First-principles data

| formula | symmetry | system | method | average lateral strain [%] |
|---|---|---|---|---|
| Al4AsSb3 | P3m1 | +3% uniaxial strain along [0001] | r²SCAN | -0.526 |
| CdI2-type VI<sub>2</sub> | - | ε_[1-100] = +3%, uniaxial | HSE06+D3 | -0.754 |